Crystal & Space group & Functional & Remark & Result \\
\hline
Gd(OH)2Cl & Pnma & r2SCAN+rVV10 & - & mean Gd spin moment together with the spin it induces in its surroundings 7 μB \\
beta-titanium(III) chloride & P6_3/mcm & r2SCAN+U+rVV10 & - & mean Ti spin moment together with the spin it induces in its surroundings 1 μB \\
PrCrTeO6 & P-31c & r2SCAN+U & - & mean Cr spin moment together with the spin it induces in its surroundings 3 μB \\
PrMn4Al8 & I4/mmm & DFT-r2SCAN & With all its spins parallel, the crystal lies 4.7 meV per spin above this order in r2SCAN, which is far less than in the model. So its spins don't follow the model, and none of these values can be relied on & mean Mn spin moment together with the spin it induces in its surroundings 2.72 μB \\
Mn2CrSi & Fm-3m & DFT-r2SCAN & - & mean Mn spin moment together with the spin it induces in its surroundings 3.49 μB; mean Cr spin moment together with the spin it induces in its surroundings 3.1 μB \\
Mn3CrO6 & R-3 & r2SCAN+U & - & mean Mn spin moment together with the spin it induces in its surroundings 4 μB \\
Na2V(CO3)(SO4) & P21/m & r2SCAN+U & - & mean V spin moment together with the spin it induces in its surroundings 3 μB \\
Sc2CoGaC & P4/mmm & DFT-r2SCAN & - & mean Co spin moment together with the spin it induces in its surroundings 1.9 μB \\
RuO2 & Pa-3 & DFT-r2SCAN & With all its spins parallel, the crystal lies 5.9 meV per spin above this order in r2SCAN, which is far less than in the model. So its spins don't follow the model, and none of these values can be relied on & mean Ru spin moment together with the spin it induces in its surroundings 0.77 μB \\
FeSc2TiO6 & P1 & r2SCAN+U & Some of its fitted couplings may be false, so none of these values can be relied on & mean Fe spin moment together with the spin it induces in its surroundings 4 μB \\
CaFe3(CO3)4 & R3 & r2SCAN+U & - & mean Fe spin moment together with the spin it induces in its surroundings 4 μB \\
Ba2GdAlTe5 & P-1 & r2SCAN+rVV10 & - & mean Gd spin moment together with the spin it induces in its surroundings 7 μB \\
MgAlF6 & Fm-3m & DFT-r2SCAN & - & mean F spin moment together with the spin it induces in its surroundings 0.17 μB \\
iron(III) tantalate (FeTaO4) & Pbcn & DFT-r2SCAN & - & mean Fe spin moment together with the spin it induces in its surroundings 4.85 μB \\
CsRbMnF6 & F-43m & r2SCAN+U & - & mean Mn spin moment together with the spin it induces in its surroundings 3 μB \\
ScVSn & P4/nmm & DFT-r2SCAN & With all its spins parallel, the crystal lies 174 meV per spin above this order in r2SCAN, which is far less than in the model. So its spins don't follow the model, and none of these values can be relied on & mean V spin moment together with the spin it induces in its surroundings 2.08 μB \\